Simulation summary

According to r2SCAN, ZrNbOs2 (Fm-3m) has an energy of formation of -0.4 eV per atom.
At the PBE level, Pd9As (C2/m) shows an energy of formation of -0.2 eV per atom.